Computed values

HSE06 hybrid DFT gives substitutional strontium on the germanium site (SrGe) in rutile GeO2 (remark: a charge may not be stable) a ZPL (e⁻ capture at q = -1) of 2.72 eV, a reorganisation energy λ for electron capture by a centre of charge -1 of 1.63 eV, a mean phonon energy Eph for capture of an electron by the -1 charge state of 69 meV, a Huang–Rhys factor (lower bound) for electron capture in the -1 charge state of 23.8, a classical barrier for electron capture by multiphonon emission at a center of charge -1 of 0.18 eV and a peak photon energy emitted if electron capture by the -1 charge state is radiative of 1.09 eV. PBEsol on r2SCAN+rVV10 geometries predicts that a free-standing (001) slab of tetragonal (P42/nmc) Hf0.5Zr0.5O2 with 2 cation layers (indices in the a, b, c = 3.6, 3.6, 5.2 Å setting, Hf/Zr alternating plane by plane, after adsorption of 2 H2O per side per 26 Å² cell) (remark: not checked against measurements; it may have no barrier to the lower form; only metastable) has an energy measured from the monoclinic (P21/c) bulk and a reservoir of free H2O at 0 K of 17.9 meV per cation. r2SCAN meta-GGA gives the recoil ejection of MoCl2 from the surface of single layer of MoS2, modified by S→Cl substitution at 2.9 per nm² (outward-normal kick to the whole MoCl2 group incl. shared ligands, 4 Mo-S and 4 Cl-Mo bonds to the surface, Mo 1.90 Å below the highest atom, 1.40 nm² cell, 0 K) (remark: not checked against measurements) an unrelaxed binding energy of MoCl2 (cost of removal as a neutral unit, all atoms fixed) of 9.84 eV. PBEsol on HSE06 geometries predicts that Cl on O's site next to Ga on Zr's site in monoclinic ZrO2 in P21/c (charge -1, spin 1/2, on the O site with 3 Zr at a mean 2.09 Å, about C1 symmetry, nucleus: O with 4 Zr at 2.12 to 2.30 Å, 2.12 Å from the atom with the most spin) (remark: this charge is never the stable one; the sign means little, as η is near 1) has an e²qQ/h for ¹⁷O of 0.30 MHz. PBEsol on rescaled r2SCAN geometries predicts that a free-standing 0.62 nm thick (110) film of CoSi in P213 (12 atomic layers, both faces Si-terminated and cut 0.58 Å above the next Co/Si layer, with 3.7 F atoms/nm² adsorbed in an ordered layer on the top face, 300 K, current along [1-10]) (remark: not checked against measurements; functionals differ widely on its moments) has a ballistic conductance per unit width G/W of 3.03 G₀/nm, a specific ballistic conductance Gb/A of 0.379 ×10¹⁵ S/m², a ballistic conductance per unit area normalised by its bulk value of 4.98, a conductivity relative to bulk at the same constant relaxation time of 5.49, a ratio of majority-spin to total ballistic conductance of 64 % and a fraction of the adsorbate-free film's ballistic conductance along the same lattice direction of 0.962. r2SCAN meta-GGA predicts that Cu on Zr's site in rock-salt ZrN in Fm-3m (remark: not checked against measurements) has a lowest eigenvalue of the elastic dipole tensor (positive for lattice expansion) of -2.8 eV, a P2, elastic dipole tensor eigenvalue with P1 ≤ P2 ≤ P3 (positive for expansion) of -2.8 eV and a largest eigenvalue of the defect force-dipole tensor (positive when the defect expands the lattice) of -1.3 eV. r2SCAN on HSE06 geometries gives Ge on Y's site next to a vacancy of O in cubic Y2O3 in Ia-3 (charge 0, spin 1/2, on the Y site with 6 O at a mean 2.28 Å, about C1 symmetry, nucleus: Y with 5 O at 2.21 to 2.30 Å, 3.79 Å from the atom with the most spin) (remark: this charge is never the stable one; the isotropic part lacks core polarization) an isotropic hyperfine constant a of yttrium-89 of -57.0 MHz and a ⁸⁹Y uniaxial hyperfine constant (A∥ − a_iso)/2 of -5.59 MHz. PBE0-D3(BJ)/SMD//B3LYP-D4 predicts that the aqueous cleavage of the Si-C bond of Si(OH)3-CH3 (a cluster model of a low-k organosilicate) by F⁻ (2 further explicit waters, etchant at 1 mol/L, associative path) (remark: this method missed its lab check; the change with temperature is unreliable) has a log10 k (Eyring, per bond, k in s⁻¹, 80 °C, 1 M etchant) of -9.8. harmonic transition-state theory on optB88-vdW//rev-vdW-DF2 predicts that the reaction Ti(CH3)Cl3* → Ti(CH2)Cl3* + H* on Si-terminated C54-TiSi2(111) precovered with 10.3 Cl per nm² (1.36 nm² cell) (remark: the same calculation in rev-vdW-DF2 missed its lab check on clean surfaces' barriers; the layer has a lower arrangement that the search missed; the surface itself rearranges; counts from the reactant's rearranged layer; the top may be too high, as its layer is in a higher form than the reactant's; may include a further rebuilding of the surface; may be too fast, as any rise to the separated fragments isn't counted) has a log10 of the reactive sticking probability at 300 °C, assuming no blocking by the layer of -15.3. PBE0-D3(BJ)/SMD//B3LYP-D4 gives the H3PO4-assisted reaction of H2O with SiH2(SiH3)-H (Si cluster model) that breaks the Si–H bond in aqueous solution (direct reaction in 1 M etchant without forming an adduct, 3 extra explicit solvent waters) (remark: this method missed its lab check; the change with temperature is unreliable) a log10 k (Eyring, per bond, k in s⁻¹, 80 °C, 1 M etchant) of -7.3 and a log10 k (Eyring, per bond, k in s⁻¹, 160 °C, 1 M etchant) of -5.3. RPBE//r2SCAN+rVV10 predicts that the reaction H2S(g) → SH* + H* (dissociative adsorption; SH goes to the In atom and H to the Sb atom) at two bonded surface atoms (bare In and bare Sb) on bare InSb(110) (1.80 nm² supercell) (remark: not checked against measurements) has an adsorption energy prior to reaction, negative for binding of -0.20 eV, a reaction energy from separated reactants to product of 0.18 eV and a ΔE_rxn from the separated reactants to the product, at the most favourable site found of -0.09 eV. transition-state theory on HSE06-D3(BJ)//r2SCAN+rVV10 with a CCSD(T) cluster correction predicts that the etch step (*Ge)GeH2Cl + HCl(g) → *GeH + GeH2Cl2(g) (HCl breaking the last Ge-Ge back bond) on H-Ge(111) surface with each top Ge atom singly terminated (cell area 1.25 nm²) (remark: r2SCAN+rVV10 missed its lab check on barriers) has a log₁₀ of the barrier-crossing rate (s⁻¹ per free site) from the gas phase at 25 °C and 1 Torr of -26.9, a log₁₀ of the barrier-crossing rate (s⁻¹ per free site) from the gas phase at 250 °C and 1 Torr of -14.0, a log₁₀ of the barrier-crossing rate (s⁻¹ per free site) from the gas phase at 600 °C and 1 Torr of -7.0, a log₁₀[k(25 °C)/s⁻¹] for reaction from the adsorbed complex of -20.6 and a log₁₀[k(250 °C)/s⁻¹] for reaction from the adsorbed complex of -6.4. ωB97M-V/C-PCM//B3LYP-D4 predicts that the aqueous cleavage of the Si-Si bond of SiF2-Si on an edge of a ten-atom cage cut from silicon and capped with H, as on a (100) face (a cluster model of silicon) by water (helped by H3PO4) (3 further explicit waters, etchant at 1 mol/L, associative path) (remark: this method missed its lab check) has a Gibbs free energy of association of the separated reactants into the reactant complex at 25 °C of 29.7 kJ/mol, a free energy of activation from the separated reactants to the first transition state at 25 °C (Si–O bond formation with 2 hydrogen transfers) of 77.4 kJ/mol, a ΔG(INT) vs. separated reactants (adduct, 25 °C) of 51.3 kJ/mol, a Gibbs free energy of TS2 (Si–Si cleavage with 2 H transfers) relative to the separated reactants at 25 °C of 98.2 kJ/mol and a Gibbs free energy change from the separated reactants to the product complex at 25 °C of -68.0 kJ/mol. HSE06 hybrid DFT predicts that a vacant As site near the interface of Al2O3 with As-terminated GaAs(001) (9.4 Å into the GaAs from interface 1, the upper As-terminated (001) face of GaAs against Al2O3, at a site bonded to 4 Ga) (remark: one site in one model; this method missed its lab check) has an energy of the +1/-1 transition level relative to the valence-band edge of GaAs of 0.71 eV, a depth of the (+1/-1) level below the GaAs conduction band minimum of 0.54 eV, a (+1/-1) charge transition level above the a-Al2O3 VBM of 4.62 eV and an E_CBM(a-Al2O3) − ε(+1/-1) of 0.82 eV. PBEsol on HSE06 geometries predicts that a lithium–calcium defect pair (LiAl–CaAl) in AlN (charge -2, spin 1/2, about Cs symmetry, nucleus: N with 3 Al at 1.82 to 1.83 Å and 1 Li at 1.98 Å, 3.07 Å from the atom with the most spin, mean of 2 alike) has a ¹⁴N isotropic hyperfine coupling constant of 2.89 MHz, a nitrogen-14 anisotropic hyperfine parameter (A∥ − a)/2 of 2.84 MHz, a ¹⁴N quadrupole coupling constant e²qQ/h of -0.31 MHz and an integrated spin magnetization in the atom's Voronoi volume of 0.057 electrons. optB88-vdW//rev-vdW-DF2 gives the reaction SiIOCH3* → SiOCH3* + I* on Si-terminated HfSi(210) (axes b < c < a) (remark: not checked against measurements) an energy change of the surface reaction, each species adsorbed on its own of -0.09 eV.